Computed values

Ag3CuSr4Ba4Sb4 in P-43m by r2SCAN+rVV10 (remark: doubtful: it includes the strain energy of another functional's geometry) => energy of mixing from BaSrAgSb and BaSrCuSb in the F-43m structure 0.377 meV/atom